monoclinic HfO2, tungsten–aluminum complex (WHf–AlHf), charge -1, spin 1, about C1 symmetry, nucleus: W with 7 O at 2.04 to 2.20 Å, part of the defect and with the most spin; DFT-HSE06 (remark: transition-metal guests' couplings missed their lab check; the orbital term is left out, and may be large; the isotropic part lacks core polarization; in a test radical the isotropic part was over 25% off the all-electron value); ¹⁸³W anisotropic HFCC (A∥ − A_iso)/2: -9.55 MHz
β-Ga2O3, tungsten incorporated on the gallium sublattice (WGa), charge 0, spin 3/2, on the Ga site with 6 O at a mean 2.00 Å, about Cs symmetry, nucleus: W with 6 O at 2.07 to 2.14 Å, part of the defect and with the most spin; DD-PBE0 on HSE06 geometries (remark: transition-metal guests' couplings missed their lab check; the orbital term is left out, and may be large; the isotropic part lacks core polarization); ¹⁸³W anisotropic HFCC (A∥ − A_iso)/2: 0.83 MHz